{"compound": "OH/H-terminated Si(100)-(2×1) (one of each per dimer, all OH on the same side of the dimer row)", "system": "F atom (in a molecule with no bond to the surface; bonded to Cl) of intact adsorbed ClF3, adsorbate coverage of 0.85 per nm²", "method": "r2SCAN+rVV10", "remark": "the surface is metastable, as it has a lower form; at best metastable, as a reacted form is lower", "F–Cl bond length [Å]": 1.66, "height along the surface normal, measured from the adsorbate-free slab's topmost heavy atom [Å]": 3.2}